First-principles data

Y₇BiSe₅ (space group Cmcm, #63) / r²SCAN+rVV10 / principal EFG component Vzz at the Bi site -29.5 ×10²¹ V/m² / electric field gradient asymmetry η at the bismuth nucleus 0.83 / Bi quadrupolar coupling constant CQ (absolute value) 301 MHz / highest Bi NQR frequency 47.2 MHz
Sr4PCl5 (space group Immm) / r²SCAN+rVV10 / enthalpy of formation -2.5 eV atom⁻¹
Cr₂PdC (space group R3m, #160) / r²SCAN / principal EFG component Vzz at the Pd site 9.51 ×10²¹ V/m² / electric field gradient asymmetry η at the palladium nucleus 0.00 / Pd quadrupolar coupling constant CQ (absolute value) 152 MHz / highest Pd NQR frequency 45.5 MHz / principal EFG component Vzz at the C site 0.02 ×10²¹ V/m²
SrAgGe₂ (space group P2₁/m, #11) / r²SCAN / DOS at EF 0.24 per eV per atom
Ca₃Pd₄In₂ (space group C2/m, #12) / r²SCAN / ρλ along the worst axis 25.8 ×10⁻¹⁶ Ω m²
Sr₂MgPt₃Si₄ (space group P4̄m2, #115) / r²SCAN / unscreened plasma energy of the conduction electrons 4.81 eV / lowest bare plasma energy over all polarisations 3.58 eV / energy of the lowest-lying plasmon 15.66 eV / plasmonic quality factor −ε1/ε2 at 633 nm 0.68 / total solar absorptance of an opaque surface 39 % / visible light transmittance of a 10 nm film 41 %
UP₂S₆ (space group P4₂/m, #84) / r²SCAN+rVV10 / density ρ 3.59 g/cc
LaAg₂GaAl (space group P4/nmm, #129) / r²SCAN / unscreened plasma energy of the conduction electrons 4.78 eV / lowest bare plasma energy over all polarisations 3.76 eV / energy of the lowest-lying plasmon 11.76 eV / plasmonic quality factor −ε1/ε2 at 633 nm 0.62 / total solar absorptance of an opaque surface 36 % / visible light transmittance of a 10 nm film 34 %
BaNd2FeS5 (space group I4/mcm) / r²SCAN / shortest Fe–S bond length 2.26 Å / shortest Nd–S bond length 2.80 Å / shortest Ba–S bond length 3.37 Å
RbAgCu₂Br₄ (space group I222, #23) / r²SCAN+rVV10 / Br quadrupolar coupling constant CQ (absolute value) 122 MHz / highest Br NQR frequency 70.0 MHz
RhSbS (space group P2₁3, #198) / r²SCAN / electron effective mass for density of states calculations 6.6 mₑ / effective DOS Nc (T = 300 K) 4.2e+20 cm^-3 / spacing of the two lowest CBs 0.00 eV / mh* 0.47 mₑ / density of states effective mass of holes 2.4 mₑ / valence-band effective DOS at 300 K 9.5e+19 cm^-3
RbZnVCl₆ (space group C2, #5) / HSE / largest absolute integrated magnetization in any V atomic sphere 1.75 μB
Mg4Pt5Ga (space group P4/mmm) / r²SCAN / spectral width of the hyperbolic regime 0.00 eV / mean ε2 over 800–2500 nm (interband only, no Drude term) 33
Cu₃GeS₄ (space group I4̄2m, #121) / r²SCAN / shear modulus 34.0 GPa / tensile modulus 90.2 GPa / Poisson's ratio ν 0.33 / density ρ 4.53 g/cc / bulk modulus B 86.7 GPa / universal anisotropy factor AU 1.0
parkerite-type Pd₃Bi₂Se₂ / r²SCAN / elastic stiffness constant C11 92.8 GPa / elastic stiffness constant C12 46.3 GPa / elastic stiffness constant C13 48.6 GPa / elastic stiffness constant C22 87.9 GPa / elastic stiffness constant C23 40.4 GPa / elastic stiffness constant C33 84.6 GPa
BiNbO4 (space group C2) / r²SCAN / 2p-projected electron count per O site in the occupied bands 4.9 / centroid of the occupied O 2p PDOS (E_VBM = 0) -2.75 eV
ScHfSb (space group I4/mmm) / r²SCAN / enthalpy of formation -0.7 eV atom⁻¹
ScRu2IrC (space group P4/mmm) / r²SCAN / interband contribution to ε2 at 0.5 eV 18 / interband contribution to ε2 at 0.75 eV 19 / interband contribution to ε2 at 1 eV 16 / interband contribution to ε2 at 1.25 eV 11 / interband contribution to ε2 at 1.5 eV 12 / interband contribution to ε2 at 2 eV 18
SrAg₂O₂ (space group I4₁/amd, #141) / HSE / computed band gap Eg 2.7 eV
FeNi₉In₂ (space group P4/mmm, #123) / r²SCAN / ρλ along the worst axis 17.1 ×10⁻¹⁶ Ω m² / spin polarization of the current 54 %
LaHPo (space group P6̄m2, #187) / r²SCAN / shortest La–H bond length 2.48 Å / shortest H–Po bond length 3.37 Å
LiCrGe2O6 (space group P21/c) / HSE / computed Eg (direct) 4.76 eV
Cs₃TlMn₂I₈ (space group P3̄m1, #164) / r²SCAN+U+rVV10 / centroid of the occupied Mn 3d PDOS (E_VBM = 0) -3.49 eV / 5p-projected electron count per I site in the occupied bands 5.6 / centroid of the occupied I 5p PDOS (E_VBM = 0) -1.29 eV
CdMn3I8 (space group R-3m) / r²SCAN+U+rVV10 / mean Bader atomic volume of cadmium 18.2 Å^3 / mean Bader atomic volume of manganese 13.6 Å^3 / mean Bader atomic volume of iodine 44.3 Å^3